compound, symmetry, case, theory, theoretical E_g [eV]
SnPb2S2Se, No. 164, "(10-10) surface, 10.9 Å thick film", HISS, 1.3
InKSbH, No. 160, "(11-20) surface, 11.3 Å thick film", HSE, 1.8